Computed values

Formula, Symmetry, Theory, Result
Y2Pd4Al3, No. 64, DFT (r2SCAN), width of the energy range where the principal components of Re ε differ in sign 0.00 eV; average interband contribution to Im(ε) in the 800–2500 nm range 40
RbTlSe, No. 11, r2SCAN+rVV10, hole mass along the b-axis 0.74 m₀; hole effective mass along the a axis 0.80 m₀; effective mass of holes along c* 8.2 m₀
CaLa4Y3S8, No. 166, DFT (r2SCAN), average interband contribution to Im(ε) in the 800–2500 nm range 7.8
KNaReH9, Pnma, DFT (r2SCAN), theoretical change in the smallest direct energy gap per unit volumetric strain 1.16 eV; K 23.5 GPa
TaNb3Se6, No. 182, DFT (r2SCAN), cell volume per atom 20.9 Å³ per atom
HfZr3Ga2, Fmm2, DFT (r2SCAN), bulk modulus B 115 GPa
MgInAs, R-3m, hybrid DFT (HSE06), theoretical band gap including spin-orbit coupling 0.00 eV
Ca2Pt6Ge3, No. 189, DFT (r2SCAN), N(E_F) 0.39 per eV per atom
NaLiMnCl6, P312, hybrid DFT (HSE06), theoretical smallest direct gap 2.27 eV
Sr2Au4In2Ga, No. 139, DFT (r2SCAN), interband imaginary permittivity ε″ at 3 eV 10; interband imaginary permittivity ε″ at 5 eV 4.2
Cr3Mn, No. 123, DFT (r2SCAN), "plasma frequency ω_p 3.61 eV; r.m.s. Fermi speed 3.76 ×10⁵ m/s; λ × ρ_0 15.1 ×10⁻¹⁶ Ω m²; ω_p,min 3.22 eV; ħω_p (max) 4.29 eV; ρλ along the most favorable axis 11.0 ×10⁻¹⁶ Ω m²"
K2Ca3F8, No. 12, DFT (r2SCAN), Ca–F nearest-neighbor distance 2.22 Å; K–F nearest-neighbor distance 2.61 Å
La2ScCo9, R-3m, DFT (r2SCAN), mean La Bader volume 19.6 Å^3; mean Sc Bader volume 11.5 Å^3; mean Co Bader volume 14.4 Å^3
Ca2Ni6P3, No. 189, DFT (r2SCAN), unscreened Drude ħω_p 2.79 eV; lowest principal unscreened plasma frequency 2.73 eV; first (lowest) plasmon energy 16.66 eV; Q_LSP (−ε′/ε″) at 633 nm 0.22; total solar absorptance of an opaque surface 41 %; visible light transmittance of a 10 nm film 24 %
LiSrSbS3, No. 14, DFT (r2SCAN), pressure derivative of the band gap -51.1 meV/GPa; theoretical band-gap deformation potential dE_g/d ln V 1.55 eV; theoretical change in the smallest direct energy gap per unit volumetric strain 1.62 eV; K 30.4 GPa
Ca2AgSb, No. 225, r2SCAN+rVV10, total solar absorptance of an opaque surface 49 %; visible light transmittance of a 10 nm film 39 %; average interband contribution to Im(ε) in the 800–2500 nm range 39
AgTi3Se6, No. 148, DFT (r2SCAN), position of the reflectivity dip 520 nm; dip reflectance 27 %
Zr2CoZn3, No. 166, DFT (r2SCAN), unsigned quadrupole coupling constant (QCC) of Co 31.9 MHz; maximum cobalt nuclear quadrupole resonance (NQR) frequency 6.84 MHz; electric field gradient V_zz at Zn 3.54 ×10²¹ V/m²; Zn-site field-gradient asymmetry parameter 0.72; unsigned quadrupole coupling constant (QCC) of Zn 10.4 MHz; maximum zinc nuclear quadrupole resonance (NQR) frequency 2.90 MHz
BaZn2InSn, P4/nmm, DFT (r2SCAN), maximum ρλ over the transport axes 42.9 ×10⁻¹⁶ Ω m²
SrZnSn(PO4)2, No. 2, DFT (r2SCAN), stiffness coefficient c11 94.5 GPa; stiffness coefficient c12 34.2 GPa; stiffness coefficient c13 27.1 GPa; stiffness coefficient c22 75.0 GPa; stiffness coefficient c23 27.4 GPa; stiffness coefficient c33 76.0 GPa
GaAsS4, No. 14, r2SCAN+rVV10, CBM effective mass 1.10 m₀
Ag7Au2, No. 162, DFT (r2SCAN), interband imaginary permittivity ε″ at 3 eV 2.2; interband imaginary permittivity ε″ at 5 eV 4.4
RbScCr2O8, No. 62, DFT (r2SCAN), Cr–O nearest-neighbor distance 1.59 Å; Sc–O nearest-neighbor distance 2.08 Å; Rb–O nearest-neighbor distance 2.82 Å
Ba2CePaP4, No. 10, r2SCAN+rVV10, Pa–P nearest-neighbor distance 2.77 Å; Ce–P nearest-neighbor distance 2.93 Å; Ba–P nearest-neighbor distance 3.20 Å